Calculations on a neutral indium monovacancy (V_{In}) in Au3Cu2In3Pd in P-62m (27-site supercell) with GGA-PBEsol yield a density of states within about 0.4 eV of the Fermi level of 0.325 states/eV per atom. Calculations on the (010) face of CdCu2GeS3Te in Cm (7.9 Å slab) with r²SCAN yield an electron affinity of 3.89 eV.